Computed values

| Compound | Case | Method | Remark | Result |
|---|---|---|---|---|
| H_i near the HfO₂/GaAs(110) interface | 1.9 Å into the GaAs from interface 2, the lower (110) face of GaAs against HfO2, bonded to 1 As + 1 Ga at charge +1, bonded to 1 Ga at charge -1 | HSE06 | one site in one model; includes a wider rearrangement of the stack; not converged with the cell's size; its depth differs with its charge; this method missed its lab check | effective correlation energy U_eff at charge state 0 -1.02 eV |
| Si vacancy near the relaxed Si₀.₇₅Ge₀.₂₅(001)/SiO₂ interface | distance into Si₀.₇₅Ge₀.₂₅ from interface 1: 7.9 Å, first coordination shell of 1 Ge and 3 Si | r2SCAN | one site in one model; a nearby site is lower; a lower state of another sort isn't counted; the defect moves or rebonds away from this site; the same calculation in HSE06 missed its lab check | effective correlation energy U_eff at charge state -2 0.65 eV |
| near-interface O vacancy in HfO₂/Ge(001) | 0.4 Å into the amorphous HfO2 from interface 1, the upper (001) face of Ge against HfO2, at a site bonded to 2 Ge + 1 Hf | TASK | one site in one model; a nearby site is lower; a lower state of another sort isn't counted; includes a wider rearrangement of the stack; the carrier is trapped on other atoms nearby; a lower structure may be missing; a broken-symmetry spin state; the same calculation in HSE06 missed its lab check | effective correlation energy U_eff at charge state +1 -0.32 eV |
| Ge on Hf's site near the interface of monoclinic HfO2(001) on amorphous SiO2 | site 0.5 Å inside monoclinic HfO₂, counted from interface 2, coordinated to 7 O | HISS | one site in one model; includes a wider rearrangement of the stack; involves a charge at which the stack's own anions bond to each other; the same calculation in HSE06 missed its lab check | effective correlation energy U_eff at charge state +1 -1.27 eV |
| Al vacancy near the SiO₂/polar-Al₀.₂₅Ga₀.₇₅N interfaces | Al₀.₂₅Ga₀.₇₅N (000-1) N-face against SiO₂, interface 2, 3.9 Å into Al₀.₂₅Ga₀.₇₅N, site bonded to 4 N | r2SCAN | one site in one model; the defect moves or rebonds away from this site; not converged with the cell's size; the same calculation in HSE06 missed its lab check | effective correlation energy U_eff at charge state +3 1.18 eV |
| interstitial hydrogen near the interface between GeO₂ and Ge(110) | 1.3 Å inside a-GeO₂ from interface 2, O coordination number 1 (q = +1) and 1 (q = -1) | TASK | one site in one model; its rebonding leaves an atom further out short of a bond; the H stays a proton, with its electrons on the stack's own atoms; its depth differs with its charge; the same calculation in HSE06 missed its lab check | effective correlation energy U_eff at charge state 0 0.24 eV |
| interstitial O near the interface of SiO₂ on Si₀.₅Ge₀.₅(001) strained to Si | Si₀.₅Ge₀.₅, 0.1 Å from interface 1, bonding to Si: 2 at charge 0, 2 at charge -2 | HISS | one site in one model; its rebonding leaves an atom further out short of a bond; the same calculation in HSE06 missed its lab check | effective correlation energy U_eff at charge state -1 -2.77 eV |
| substitutional phosphorus on the silicon site in the vicinity of the polar-face 4H-SiC/SiO₂ interface | 2.3 Å into the amorphous SiO2 from interface 2, the C face, (000-1), of 4H-SiC against SiO2, at a site bonded to 1 C + 3 O | TASK | one site in one model; its depth differs with its charge; the same calculation in HSE06 missed its lab check | effective correlation energy U_eff at charge state 0 -2.07 eV |
| substitutional nitrogen impurity (N_O) in low-density (4.75 g cm⁻³) amorphous InGaZnO₄ | O site originally coordinated by Ga (1.84 Å) and two In (2.04 and 2.11 Å) | HSE06 (relaxed in HSE06) | a learned potential made the glass; not checked against measurements, and a related check on crystals missed; one site in one model | effective correlation energy U -0.23 eV |
| zinc on the hafnium site near the interface of a-HfO₂ on a-InGa₃Zn₂O₈ | layer: amorphous HfO₂, distance from interface 2: 2.5 Å, bonded atoms: 6 O | r2SCAN | one site in one model; includes a wider rearrangement of the stack; involves a charge at which the stack's own anions bond to each other; the same calculation in HSE06 missed its lab check | effective correlation energy U_eff at charge state +2 0.51 eV |
| near-interface N vacancy in HfO₂/GaN(0001) | 3.5 Å deep in GaN from interface 2, the N-polar (000-1) face of GaN in contact with HfO₂, 4-fold Ga coordinated | r2SCAN | one site in one model; the same calculation in HSE06 missed its lab check | effective correlation energy U_eff at charge state +2 -0.08 eV; effective correlation energy U_eff at charge state +1 2.40 eV; effective correlation energy U_eff at charge state 0 -0.14 eV |
| In on As's site near the interface of HfO2 on In-terminated InAs(001) | 1.1 Å into the InAs from interface 2, the lower cation-terminated (001) face of InAs against HfO2, at a site bonded to 4 In | HSE06 | one site in one model; includes a wider rearrangement of the stack; not converged with the cell's size; its depth differs with its charge; this method missed its lab check | effective correlation energy U_eff at charge state +2 0.64 eV; effective correlation energy U_eff at charge state +1 -0.35 eV |
| O interstitial near the amorphous Al₂O₃/amorphous InGa₃Zn₂O₈ interface | interface 1, depth 2.4 Å into a-Al₂O₃, CN(Al) = 3 and CN(O) = 1 for charge 0, CN(Al) = 4 for charge -2 | HISS | one site in one model; the same calculation in HSE06 missed its lab check | effective correlation energy U_eff at charge state -1 -0.67 eV |
| In interstitial near the amorphous HfO₂/amorphous In₃GaZn₂O₈ interface | depth 0.5 Å in amorphous HfO₂ measured from interface 1, bonds to 5 O in the +3 charge state and to 5 O and 1 Zn in the +1 state | HISS | one site in one model; includes a wider rearrangement of the stack; the defect moves or rebonds away from this site; not converged with the cell's size; the same calculation in HSE06 missed its lab check | effective correlation energy U_eff at charge state +2 -1.97 eV |
| zinc on the silicon site near the interface of a-SiO₂ on a-InGaZnO₄ | layer: amorphous SiO₂, distance from interface 1: 2.3 Å, bonded atoms: 4 O | HISS | one site in one model; includes a wider rearrangement of the stack; involves a charge at which the stack's own anions bond to each other; not converged with the cell's size; the same calculation in HSE06 missed its lab check | effective correlation energy U_eff at charge state +1 0.52 eV; effective correlation energy U_eff at charge state 0 0.93 eV; effective correlation energy U_eff at charge state -1 0.69 eV |
| In vacancy near the Al₂O₃/As-terminated In₀.₅Ga₀.₅As(001) interface | in In₀.₅Ga₀.₅As, 5.4 Å off interface 2, lower face (001) of In₀.₅Ga₀.₅As terminated by As against Al₂O₃, bonded to 4 As | TASK | one site in one model; the defect moves or rebonds away from this site; the same calculation in HSE06 missed its lab check | effective correlation energy U_eff at charge state +2 -0.01 eV; effective correlation energy U_eff at charge state +1 0.60 eV; effective correlation energy U_eff at charge state 0 -0.25 eV |